Within optB88-vdW, the neutral C interstitial in CaRu2P2 [No. 139] (25-atom supercell, referenced to the pure elements) (remark: doubtful: it includes the strain energy of another functional's geometry) is found to have an E_f of 1.97 eV. Within r2SCAN, a Ta-for-Zr substitution (13-fold site) in Zr6CoIn2 [No. 189] (1/18 substitution) is found to have a lattice constant a of 8.079 angstrom, a unit cell dimension c of 3.391 angstrom, an average distance from the dopant site to its 13 nearest neighbors of 3.180 angstrom and a relative change in volume per atom of -1.094 %. Within HSE06, a (100) slab of FrCuO [No. 63] (15.2 Å thick layer) is found to have a calculated Eg (direct) of 1.638 eV. Within HSE06, a (110) slab of RuPtNi2Al4 [No. 99] (4.2 Å thick layer) (remark: doubtful: it includes the strain energy of another functional's geometry) is found to have a surface energy σ of 1.88 J/m^2. Within SOGGA11, CuAgCl8 [C2] is found to have a reflectance at 589 nm of 11.02 %, a n(589 nm) of 1.724, a 589 nm extinction coefficient of 0.575, a n(193 nm) of 1.916 and a 193 nm extinction coefficient of 0.035. A (11-20) surface slab of Mn2FeCo (roughly 7 Å in thickness, outermost Mn sites occupied by Ti) was studied in PBEsol (remark: doubtful), where its net magnetic moment μ equals 0.77 Bohr magnetons per atom. Within vdW-DF2, a (11-20) slab of layered LiRhO2 (9.1 Å thick layer) (remark: doubtful: it includes the strain energy of another functional's geometry) is found to have a surface energy σ of 1.93 J/m^2. Measurements on bulk LaRhP (I41md) find a band gap of 0 eV (a metal, no gap). Within PBEsol+DMFT, a (11-20) slab of LaRhP [No. 194] (4.1 Å thick layer) is found to have a calculated band-gap energy of 0.00 eV. Within LDA, a H-for-O substitution (site 1 of 2) in aluminum(III) oxide [No. 60] (1/24 substitution) is found to have a total spin magnetic moment of the cell of 0.999 μB and a largest local magnetic moment (spin contribution) of 0.084 μB. A neutral Bi-on-Te antisite defect (site 3 of 5) in a sheet of BiSb3SeTe5 (20-atom supercell, referenced to the pure elements) was studied in PET-OMAD-S+D3(BJ) (machine-learned potential), where its E_f equals 1.06 eV. Within r2SCAN, an Au-for-W substitution in tungstia [No. 113] (1/8 substitution) (remark: doubtful) is found to have a total spin magnetic moment of the cell of 1 μB. A (100) slab of CsNaPo [No. 129] (5.4 Å thick layer) was studied in r2SCAN, where its valence band maximum below the vacuum level equals 3.09 eV. Within HSE06, a (110) surface slab of Ir4Co5 (≈11-Å-thick layer, film plane {100} in the underlying cubic frame) is found to have an electronic DOS in a window of about ±0.2 eV centered on the Fermi energy of 0.466 states/eV per atom, an electron spin polarization in an energy window around EF of -2.38 % and a largest local magnetic moment (spin contribution) of 2.231 μB. A (001) film of Ti2Rh3 (about 8 Å thick, with Co for the outermost Rh) was studied in r2SCAN (remark: doubtful), where its net magnetic moment μ equals 0.23 Bohr magnetons per atom. RhIr2Te6 [No. 12] was studied in HSE06, where its electronic DOS in a window of about ±0.4 eV centered on the Fermi energy equals 0.189 states/eV per atom. Within r2SCAN+rVV10, O substituting for F in NiS6F2 [C2/m] (1 in 8) is found to have a total spin magnetic moment of the cell of 1 μB and a largest local magnetic moment (spin contribution) of 0.541 μB.